Simulation summary

Al on Hf's site near the interface of amorphous HfO2 on amorphous Al2O3, 2.2 Å into the amorphous HfO2 from interface 2, at a site bonded to 6 O
functional: TASK
remark: one site in one model; a metastable level in HSE06; not converged with the cell's size; the same calculation in HSE06 missed its lab check
Fermi level above the amorphous HfO₂ VBM at which charge states 0 and -1 have equal formation energy: 0.72 eV

complex of one oxygen vacancy and 2 hydrogen atoms near the a-HfO₂/a-SiO₂ interface, a-HfO₂ side of interface 1, d = 2.7 Å
functional: HSE06
remark: one site in one model; the passivant doesn't stay bonded at the defect; this method missed its lab check
Fermi level above the amorphous HfO₂ VBM at which charge states +4 and +2 have equal formation energy: 2.63 eV

Mo vacancy near the amorphous HfO₂/monolayer MoS₂ interface, 3.0 Å inside the 1L-MoS₂ from interface 1, site with 6 bonds to S
functional: HSE06+D3(BJ)
remark: one site in one model; includes a wider rearrangement of the stack; the carrier is trapped on other atoms nearby; not converged with the cell's size; this method missed its lab check
Fermi level above the amorphous HfO₂ VBM at which charge states +3 and +2 have equal formation energy: 1.57 eV
E_C − E_t (+3/+2, a-HfO₂): 3.98 eV
(+2/+1) charge transition level above the VBM of monolayer MoS₂: 0.86 eV
depth of the (+2/+1) trap level below the conduction band edge of monolayer MoS₂: 1.26 eV
Fermi level above the amorphous HfO₂ VBM at which charge states +2 and +1 have equal formation energy: 1.68 eV
E_C − E_t (+2/+1, a-HfO₂): 3.88 eV

V_Ge near the HfO₂/Ge(001) interface, in Ge, 4.7 Å from interface 1 (upper Ge(001) face in contact with HfO₂), site coordinated by 4 Ge
functional: HSE06
remark: one site in one model; one charge is only metastable; this method missed its lab check
Fermi level above the amorphous HfO₂ VBM at which charge states +1 and 0 have equal formation energy: 1.57 eV
E_C − E_t (+1/0, a-HfO₂): 3.98 eV

interstitial H near the HfO₂/Si(001) interface, within amorphous HfO₂, 0.6 Å from interface 2 (Si (001), lower face, against HfO₂), bonding to 1 O for Q = +1 and to 1 Si for Q = -1
functional: HSE06
remark: one site in one model; one charge is only metastable; this method missed its lab check
Fermi level above the amorphous HfO₂ VBM at which charge states 0 and -1 have equal formation energy: 2.77 eV
E_C − E_t (0/-1, a-HfO₂): 2.79 eV